Simulation summary

reaction TiCpCl2* → TiCl2* + (Cp)* on N/Ti-terminated TiN(100) / r²SCAN+rVV10//rev-vdW-DF2 (remark: this method puts whole depositions too far uphill) / reaction energy E_rxn, non-interacting separate adsorbates 1.00 eV